Simulation summary

Task: estimate the r2SCAN+rVV10 result for a surface Cu atom (bonded to 9 Cu, and to Cl of the adsorbate; level with the adsorbate-free surface's top heavy atom; one of 7 alike) beside the adsorbed product of the step MoCl5 → MoCl4* + Cl* on bare Cu(111) (coverage 1.14 per nm²) (remark: the product may have lower forms).
Answer: shortest Cu–Cu bond length 2.48 Å, longest Cu-Cu bond distance 2.56 Å and bond length between surface Cu and adsorbate Cl 2.36 Å